At the HSE06 level, the (100) surface of HPN$_{2}$ (#19) (t$_{film}$ = 7.0 Å) shows a calculated band gap of 3.00 eV.
At the PBEsol level, the (11-20) surface of CoCuSn$_{2}$ (#187) (t$_{film}$ = 10.0 Å) shows an average nearest-neighbor distance of 2.514 Å, a vertical distance between the film's topmost and bottommost nuclei of 8.178 Å and a minimum distance between any two atoms of 2.335 Å.
According to PET-OMAD-S (machine-learned potential), Ge substituting for Sn in AgSn2Sb (R-3m) (1 in 14) has a substitution energy E$_{sub}$ of -0.03 eV.
According to MACE-MPA-0 (machine-learned potential), W4Ir5Zn (P4/mmm) has a G$_{VRH}$ of 177.8 GPa, a VRH Young's modulus of 447.5 GPa, an elastic constant C$_{11}$ of 637.0 GPa, an elastic constant C$_{12}$ of 151.8 GPa, an elastic constant C$_{13}$ of 193.1 GPa and an elastic constant C$_{33}$ of 453.2 GPa.
According to r2SCAN, a neutral missing I atom (site 1 of 2) in β-BiI (supercell of 24 atoms, under bismuth-rich conditions) (remark: doubtful: it includes the strain energy of another functional's geometry) has an E$_{form}$ of 1.14 eV.
According to PBEsol, the (110) surface of Ba2SrSeO6 (Fm-3m) (8.8 Å film) has a calculated direct gap E$_{g}$,dir of 1.747 eV.
At the rVV10 level, Sb6S2Se2Te5 (C2/m) shows a volume per atom of 31.3 A^3/atom.
At the WC level, a (11-20) film of LiCrSe2 (about 7 Å thick ({110} on the underlying cubic axes), with Na for the outermost Li) shows a DOS near E$_{F}$ (about ±0.2 eV) of 0.379 states/eV per atom, a degree of spin polarisation around E$_{F}$ of 100 % and a maximum site-projected spin moment of 3.049 μ_B.